DFT results

DFT-r2SCAN predicts that the CuZnF₄ (110) surface (space group C2/c, #15) (F-terminated, with a half layer of Cu and F beneath) has an E_surf of 0.54 J m⁻².

r2SCAN with HSE06 band edges predicts that Si on Sb's site in Ca2Sb2O7 (space group Imma) (site 4d at 0.25 0.25 0.75) (remark: further charges may be stable) has an acceptor ionization energy (0/-) of 1.41 eV and a (0/-) CTL below the CBM of 2.38 eV.

r2SCAN+rVV10 gives wurtzite MgSe (space group P63mc) a volume of 26.1 Å³ per atom.

DD-RSH-CAM predicts that the point defect Oᵢ in La₂O₂(SO₄) (space group C2/c, #15) has a (2+/0) CTL above the VBM of 1.99 eV, a (2+/0) CTL below the CBM of 6.57 eV, an acceptor ionization energy (0/-) of 4.37 eV, a (0/-) CTL below the CBM of 4.18 eV, a (-/2-) CTL above the VBM of 4.59 eV and a (-/2-) CTL below the CBM of 3.96 eV.

DD-RSH-CAM gives O vacancy in SrC2O2N2 (space group R3c) (site 18b at 0.17 0.42 0.54) (remark: further charges may be stable) a (2+/+) CTL above the VBM of 1.24 eV, a (2+/+) CTL below the CBM of 6.04 eV, a (+/0) CTL above the VBM of 3.17 eV, a donor ionization energy (+/0) of 4.11 eV, a (0/2-) CTL above the VBM of 6.25 eV and a (0/2-) CTL below the CBM of 1.04 eV.

r2SCAN+U predicts that the point defect V_O⁰ in CoTi₂O₂(PO₄)₂ (space group P2₁/c, #14) (site 4e at 0.06 0.75 0.41, O-rich) has a change in total magnetic moment of 0.0 Bohr magnetons.

DFT-HSE06 predicts that the point defect F_Se in Zn₂SeS (space group P-4m2, #115) has a (+/-) CTL above the VBM of 2.13 eV and a (+/-) CTL below the CBM of 0.63 eV.

DFT-HSE06 gives the point defect Dy_Ca in Ca₂V₂O₇ (space group C2/m, #12) (remark: further charges may be stable; 4f levels left out) a (+/0) CTL above the VBM of 3.76 eV and a donor ionization energy (+/0) of 1.02 eV.

DFT-HSE06 predicts that the Al₂SbAs (101) surface (space group I-42d, #122) (terminated by a half layer of Al, with As beneath, from the bulk band edges) has an electron affinity χ of 4.21 eV.

DFT-r2SCAN gives the Mn₂Ni₃Pt₃ (010) surface (space group Pmmm, #47) (Mn₂NiPt-terminated, with Ni₂Pt₂ beneath) an electron work function of 4.62 eV.

r2SCAN+rVV10 gives the Ba₃SrCa₂Te₆ (512) surface (space group C2/m, #12) (terminated by Ba₂SrCaTe₄ (out of Ba₃SrCa₂Te₆), with Ba₃SrCa₂Te₆ beneath, from the bulk band edges) an electron affinity χ of 2.71 eV.

r2SCAN+rVV10 predicts that Ce3IBr7 (space group P3m1) has a layer height h from lowest to highest nucleus of 3.68 angstrom, a layer strain upon isolation from the bulk of 0.6 %, a repeat distance per layer in the bulk of 6.47 angstrom and a shortest interlayer contact distance d_min of 3.91 angstrom.

r2SCAN+U predicts that the (10-1) face of tokyoite (Ba₂MnV₂O₈(OH)) (BaO₂-terminated, with 2 V beneath) has a μ_loc (topmost Mn atoms) of 3.33 Bohr magnetons.

r2SCAN+rVV10 with HSE06 band edges predicts that N on Se's site in AgInSeS (space group Cc) (in the growth that favours it most) has a ΔH_f (E_F = E_VBM + E_g/2) of 3.58 eV.

r2SCAN+rVV10 gives C9H6O8Pb2 (space group P-1) a hull distance of 121 meV atom⁻¹, a cohesive energy of the solid of 5.28 eV per atom, a ρ of 4.11 g/cm3 and a formation energy per atom including spin-orbit coupling of -0.755 eV per atom.

DFT-r2SCAN gives the ZrNb₅C₅ (010) surface (space group C2/m, #12) (ZrNb₅C₅-terminated, with ZrNb₅C₅ beneath) an electron work function of 3.59 eV.

DFT-HSE06 predicts that the B_Mg-Sc_Mg associate in MgO (remark: shallow levels aren't counted) has an upper limit of the stable charge-state range of 2 e.

r2SCAN+rVV10 with HSE06 band edges gives the point defect Sb_As in SbAsTeSe₂ (space group R3m, #160) (in the growth that favours it most) a charge-state 0 formation energy (E_F at the VB maximum) of 0.10 eV.

r2SCAN+rVV10 predicts that the (001) surface of CaSn4Te5 (space group I4/mmm) (ending in SnTe over SnTe and CaTe) has an E_surf of 0.34 J m⁻².

DFT-r2SCAN gives the (010) surface of CoAl3 (space group Pnma) (ending in Al over CoAl) an E_surf of 1.73 J m⁻².

DFT-r2SCAN gives a randomly mixed alloy of V₀.₂₂₂Cr₀.₇₇₈Si₂ (space group P6₂22, #180) a volume of 11.8 Å³ per atom.

r2SCAN+U predicts that the Ti₂VO₆ (100) surface (space group P4₂/mnm, #136) (terminated by 3 O, with Ti₂V beneath) has an E_surf of 0.95 J m⁻².

DFT-HSE06 predicts that the Cu₂CdSiSeS₃ (001) surface (space group Cm, #8) (terminated by a half layer of Cu, with 2 S beneath, from the bulk band edges) has an ionisation energy of 5.69 eV.

r2SCAN with HSE06 band edges predicts that the point defect V_Al in AgZn₂AlSe₄ (space group I-42m, #121) (remark: further charges may be stable) has a (+/0) CTL above the VBM of 0.55 eV, a donor ionization energy (+/0) of 1.67 eV, an acceptor ionization energy (0/-) of 0.77 eV, a (0/-) CTL below the CBM of 1.44 eV, a (2-/3-) CTL above the VBM of 1.84 eV and a (2-/3-) CTL below the CBM of 0.37 eV.

DFT-HSE06 predicts that Fe on Ga's site next to Sn on Ga's site in wurtzite GaN (space group P63mc) has a binding energy E_b (Fe_Ga⁰ + Sn_Ga⁺ -> (Fe_Ga–Sn_Ga)⁺, > 0 is attractive) of 0.01 eV and a binding energy E_b (Fe_Ga⁻ + Sn_Ga⁺ -> (Fe_Ga–Sn_Ga)⁰, > 0 is attractive) of 0.52 eV.

DFT-HSE06 gives the Cd₄TeSe₂S (001) surface (space group I-42m, #121) (terminated by a half layer of Cd, with TeS beneath, from the bulk band edges) an ionisation energy of 5.80 eV.

r2SCAN+rVV10 gives the K₃BP₂ (11-1) surface (space group C2/c, #15) (K-terminated, with P beneath, from the bulk band edges) an ionisation energy of 3.15 eV.

DFT-HSE06 predicts that the (010) surface of ScPS4 (space group P-1) (ending in S over S and P, from the bulk band edges) has an ionisation energy of 7.18 eV.

r2SCAN+rVV10 with HSE06 band edges predicts that Tb on Ag's site in CsAgHfTe3 (space group P21/m) (in the growth that favours it most) (remark: further charges may be stable) has a ΔH_f (E_F = E_VBM + E_g/2) of 1.93 eV.

r2SCAN+rVV10 with HSE06 band edges gives Sn on Bi's site in BiO(IO3) (space group Pca21) (remark: further charges may be stable) a (+/-) CTL above the VBM of 2.33 eV and a (+/-) CTL below the CBM of 1.21 eV.

r2SCAN with HSE06 band edges gives the point defect N_O in β-AgVO₃ (space group Cm, #8) (site 2a at 0.43 0 0.85, in equilibrium with the phases into which the crystal would decompose) a ΔH_f (E_F = E_VBM + E_g/2) of 3.76 eV.

DD-RSH-CAM gives Y on Rb's site in RbYO2 (space group R-3m) (remark: further charges may be stable) a (2+/+) CTL above the VBM of 5.80 eV, a (2+/+) CTL below the CBM of 1.01 eV, a (+/0) CTL above the VBM of 5.98 eV and a donor ionization energy (+/0) of 0.82 eV.